WSi2 (I4/mmm), dissolved Sn, rich limits set by the pure elements or spontaneous vacancies, ignoring other compounds by PBEsol on r2SCAN geometries (remark: the same calculation in r2SCAN missed its lab check; may not be converged with the cell's size; this route is in doubt) => equilibrium activation energy for diffusion by the Si vacancy mechanism, relative to its most stable site (W-rich limit) 2.03 eV, equilibrium activation energy Q for diffusion via Si vacancies in the Si-rich limit, measured from its lowest-energy site 2.70 eV
4H-SiC, V_C–Ti_Si center, 4H polytype, charge -1, spin 1/2, on the hexagonal site of C and the quasi-cubic site of Si, about Cs symmetry, nucleus: Ti with 3 C at 2.07 to 2.19 Å and 1 Si at 2.63 Å, part of the defect and with the most spin by PBEsol on HSE06 geometries (remark: transition-metal guests' couplings missed their lab check; the orbital term is left out, and may be large) => ⁴⁷Ti anisotropic hyperfine coupling b (A∥ = a + 2b) -8.03 MHz
SiCl4/TaC(100), clean surface, coverage 0.78 per nm², intact by r2SCAN+rVV10 => deformation energy of the substrate 0.72 eV, deformation energy of the adsorbate 4.27 eV, interaction energy of adsorbate and substrate frozen in their adsorbed geometries -7.38 eV, adsorption energy contribution from nonlocal vdW correlation -0.68 eV, ΔE_ZPE on adsorption 0.00 eV, largest harmonic wavenumber of the adsorbed species 768 cm^-1
hydroxylated MgO(111) with 9.8 of its 13.1 bridging OH groups per nm² replaced by Cl, reaction OH(surface) + HCl(g) → Cl(surface) + H2O(g), 0.92 nm² cell by RPBE//r2SCAN+rVV10 (remark: not checked against measurements; a rebuilt layer, which a real surface needn't reach; this coverage is unstable against its neighbours, or a lower structure was missed) => average ΔE of reaction over the coverage range from zero to the present coverage 0.21 eV, average reaction energy from 6.6 per nm² to this coverage 0.08 eV
Ba-alloyed SrTiO3 perovskite with 6 Ba on the Sr sublattice per 8 formula units, one quasi-random cell, stress-free, space group Cm by r2SCAN+rVV10 (remark: not checked against measurements) => Sr-site ECoN 11.8, Δr_max(Sr) from the ideal site 0.12 angstrom, mean bond distance around Ti 1.955 angstrom, minimum Ti bond distance d_min 1.869 angstrom, Ti-site ECoN 5.4, Δr_max(Ti) from the ideal site 0.19 angstrom
the gas-phase dissociative ionization e⁻ + AgCl → Ag + Cl⁺ + 2 e⁻ by CCSD(T)//ωB97X-D3(BJ) (remark: not checked against measurements) => reaction threshold energy from thermochemistry at 0 K 16.03 eV
gas-phase reaction MoO2Br2 + SiF(OH)(OSiH3)2 → MoO2(OSiF(OSiH3)2)Br + HBr, second reactant: a molecular model of a silanol beside a fluoride; surface modeled: silica by transition-state theory with Eckart tunneling on ωB97M-V//ωB97X-D3(BJ) (remark: not checked against measurements) => log₁₀ of the rate coefficient in cm³ molecule⁻¹ s⁻¹ at 100 °C in the high-pressure limit -23.0, log₁₀ of the rate coefficient in cm³ molecule⁻¹ s⁻¹ at 200 °C in the high-pressure limit -21.8, log₁₀ of the rate coefficient in cm³ molecule⁻¹ s⁻¹ at 300 °C in the high-pressure limit -21.0, log₁₀ of the rate coefficient in cm³ molecule⁻¹ s⁻¹ at 400 °C in the high-pressure limit -20.4
gas-phase reaction Te(NHMe)2 → Te(NHMe) + NHMe by PBE0-D3(BJ) (remark: not checked against measurements) => DH_298 (bond dissociation enthalpy) 193.7 kJ/mol, ΔS of reaction at T = 298 K and p = 1 bar 183 J/(mol K)
gas-phase dissociative ionization e⁻ + In(hmds) → In + hmds⁺ (rearranged) + 2 e⁻, hmds: bis(trimethylsilyl)amido by B2GP-PLYP-D3(BJ)//ωB97X-D3(BJ) (remark: not checked against measurements) => reaction threshold energy from thermochemistry at 0 K 9.26 eV
rutile polymorph of TiO2, (100) film strained 25% of the way to the lattice of IrO2, space group P42/mnm by HSE06 on r2SCAN+rVV10 geometries (remark: not checked against measurements; its symmetry isn't settled) => calculated electronic band gap 3.38 eV
pristine rhodium (111) substrate, C atom (in C6H14NSi; bonded to H, N and 2 C; one of 2 alike) of reacted SiH3(NiPr2) (split into C6H14NSi (on Rh) and 3 × H (on Rh)), coverage 1.01 per nm² by RPBE ΔSCF on r2SCAN+rVV10 geometries (remark: not checked against measurements; other products may be lower; the hole is probably overscreened in this small cell; a charge-transfer final state, so the main line may lie higher) => core-level C 1s binding-energy shift (relative to C bonded to H, N and 2 C in gaseous SiH3(NiPr2), after adding the adsorbate-free surface's work function) -0.40 eV
LiLaGe2 (Pnma), r2SCAN structure, axes b < a < c by LAK + Boltzmann transport with a constant mean free path (remark: the same calculation in r2SCAN missed its lab check; so anisotropic that a polycrystal's value can lie far from the mean) => ordinary Hall coefficient R0 at 295 K in a weak field parallel to a (negative for electron-like carriers) -1.81 ×10⁻¹⁰ m³/C, weak-field ordinary Hall coefficient at 295 K with the magnetic field along the b axis -8.95 ×10⁻¹⁰ m³/C, 295 K low-field ordinary Hall coefficient (B along c, electrons negative, holes positive) 3.98 ×10⁻¹⁰ m³/C, directionally averaged low-field Hall coefficient R0 at T = 295 K -2.26 ×10⁻¹⁰ m³/C